Simulation summary

* Ru(0001), with a full layer of H in fcc hollows, surface Ru atom (bonded to 3 H and 9 Ru, and to Hf of the adsorbate; level with the adsorbate-free surface's top heavy atom) beside reacted Hf(OEt)4 (turned into C8H21HfO4 (with H from the slab, on Ru)), coverage 0.63 per nm²: RPBE ΔSCF on r2SCAN+rVV10 geometries (remark: its lab check passed, but had no case like this; other products may be lower) Ru 3d5/2 binding energy (referenced to the Fermi level, calibrated to one measured line) 279.75 eV, Ru 3d5/2 CLS relative to the substrate component -0.24 eV
* bare monoclinic HfO2(-111), Si atom (bonded to H and 3 N, and to O of the surface) of intact adsorbed SiH(NMe2)3, coverage 0.76 per nm²: r2SCAN ΔSCF on r2SCAN+rVV10 geometries (remark: not checked against measurements) Si 2p3/2 BE shift relative to Si bonded to H and 3 N in gaseous SiH(NMe2)3 0.78 eV, initial-state part of the Si 2p3/2 shift (relative to Si bonded to H and 3 N in gaseous SiH(NMe2)3) 2.22 eV, final-state (screening) part of the Si 2p3/2 shift (relative to Si bonded to H and 3 N in gaseous SiH(NMe2)3) -1.44 eV